{"compound": "tetragonal ThZn4C4", "space_group": "I4/m, No. 87", "system": "at the lattice parameters of ThAl4C4", "method": "r²SCAN", "calculated bandgap [eV]": 0.00}
{"compound": "SnGe3O8", "space_group": "Pmmm", "method": "HSE06@PBE", "calculated bandgap [eV]": 2.46}
{"compound": "tetragonal SnSi4Ge5", "space_group": "I-4, No. 82", "system": "[001] axis strained by +1%, remaining dimensions unchanged", "method": "r²SCAN", "calculated bandgap [eV]": 0.74}
{"compound": "tetragonal titanium(IV) oxide (TiO2)", "space_group": "P42/nmc, No. 137", "method": "GGA-PBEsol", "calculated bandgap [eV]": 2.45, "measured": "TiO2 (anatase, I41/amd): band gap 3.2 eV (bulk value)"}
{"compound": "hexagonal CrPtAs", "space_group": "P-62m, No. 189", "method": "AM05", "calculated bandgap [eV]": 0.00}
{"compound": "ZnIn2S4", "space_group": "Fd-3m", "system": "+0.8% uniaxial strain along [111]", "method": "DFT-LDA", "calculated bandgap [eV]": 1.26, "measured": "unstrained ZnIn2S4 (spinel, Fd-3m): band gap 2.4 eV (80 K, photoluminescence and resonant Raman)"}
{"compound": "α-quartz silicon(IV) oxide", "system": "(0001) in-plane biaxial strain of +0.5%", "method": "GGA-PBEsol", "calculated bandgap [eV]": 5.72, "measured": "unstrained SiO2 (quartz, P3121): band gap 9.0 eV (approximate)"}
{"compound": "orthorhombic Ta3TiO8", "space_group": "Immm, No. 71", "system": "pressurized to 20 GPa", "method": "GGA-PBEsol", "calculated bandgap [eV]": 0.00}
{"compound": "ZrMoC2", "space_group": "R-3m", "system": "-3.6% uniaxial strain along [0001]", "method": "optB88-vdW", "calculated bandgap [eV]": 0.00}
{"compound": "NaSb2NbO6", "space_group": "P4mm", "method": "HSE", "calculated bandgap [eV]": 1.51}
{"compound": "orthorhombic ZnPdO2", "space_group": "Pmna, No. 53", "system": "(010) in-plane biaxial strain of -2%", "method": "HSE06@PBE", "calculated bandgap [eV]": 2.69}
{"compound": "NaZnHCl2", "space_group": "Pmmm", "system": "at 10 GPa", "method": "LDA (VWN)", "calculated bandgap [eV]": 1.90}
{"compound": "AlBN2", "space_group": "R3m", "method": "HSE06@PBE", "calculated bandgap [eV]": 4.47}
{"compound": "tetragonal Pb2HfTiO6", "space_group": "P4/mmm, No. 123", "system": "P4/mmm before relaxation", "method": "PBEsol0", "calculated bandgap [eV]": 3.50}
{"compound": "NaY2ScS4", "space_group": "C2/m", "system": "-3% uniaxial strain along [010]", "method": "r²SCAN", "calculated bandgap [eV]": 0.00}
{"compound": "Sn2SSe", "system": "sheet", "method": "DFT-LDA", "calculated bandgap [eV]": 0.98}
{"compound": "monoclinic Ga2AlPAs2", "space_group": "C2, No. 5", "system": "under biaxial strain of +2.25% in the (001) plane, other dimensions fixed", "method": "HSE06@PBE", "calculated bandgap [eV]": 1.66}
{"compound": "cubic Sr2ZrTiO6", "space_group": "Fm-3m, No. 225", "system": "(111) in-plane biaxial strain of -2%", "method": "revPBE", "calculated bandgap [eV]": 2.40}
{"compound": "rhombohedral Cs2LiLuCl6", "space_group": "R-3m, No. 166", "method": "HSE06@PBE", "calculated bandgap [eV]": 6.81}
{"compound": "BaSrTi2O6", "space_group": "Pm", "system": "+2.4% biaxial strain in the (100) plane", "method": "TPSS", "calculated bandgap [eV]": 1.90, "measured": "Ba0.5Sr0.5TiO3 (alloy, Pm-3m): optical gap 3.2 eV (film, spin-coated at 8000 rpm on Si(100), annealed 850 C, reflectance Tauc plot)"}
{"compound": "2H-stannic sulfide", "method": "GW (G0W0 from PBEsol)", "calculated bandgap [eV]": 1.95, "measured": "band gap 2.3 eV (hexagonal)"}
{"compound": "orthorhombic Hf3ZrSe8", "space_group": "Amm2, No. 38", "system": "(001) in-plane biaxial strain of -0.5%", "method": "HSE06@PBE", "calculated bandgap [eV]": 0.94}
{"compound": "tetragonal HgZnTe2", "space_group": "P-4m2, No. 115", "system": "-1.5% [001] uniaxial strain", "method": "mBJ", "calculated bandgap [eV]": 0.93}
{"compound": "trigonal InGa3Te2Se2", "space_group": "P3m1, No. 156", "system": "(0001) in-plane biaxial strain of -1.6%", "method": "HSE06@PBE", "calculated bandgap [eV]": 1.12}
{"compound": "tetragonal Mg2ScNbO6", "space_group": "P4/mmm, No. 123", "method": "AM05", "calculated bandgap [eV]": 1.03}
{"compound": "SrBrI", "system": "sheet", "method": "GGA-PBE", "calculated bandgap [eV]": 4.46}
{"compound": "tetragonal SrAl2ZrO6", "space_group": "P4/mmm, No. 123", "method": "HSE06@PBE", "calculated bandgap [eV]": 3.63}
{"compound": "monoclinic LiGaSiO4", "space_group": "C2/m, No. 12", "system": "pressurized to 8 GPa", "method": "PBE0@PBE", "calculated bandgap [eV]": 6.68}
{"compound": "hexagonal Na3Sb", "space_group": "P63/mmc", "system": "+2.4% biaxial strain in the (11-20) plane, other dimensions held", "method": "HSE06@PBE", "calculated bandgap [eV]": 0.87, "measured": "unstrained Na3Sb (α, P63/mmc): band gap 1.1 eV"}
{"compound": "hexagonal vanadium(III) nitride (VN)", "space_group": "P-62m, No. 189", "method": "GGA-PBE", "calculated bandgap [eV]": 0.00, "measured": "VN (NaCl type, Fm-3m): band gap 0 eV (a metal, no gap)"}
{"compound": "tetragonal Cs2LiSbI6", "space_group": "P4/mmm, No. 123", "method": "revTPSS", "calculated bandgap [eV]": 0.00}
{"compound": "beta-ferric orthophosphate", "method": "revTPSS", "remark": "not the ground state", "calculated bandgap [eV]": 1.30}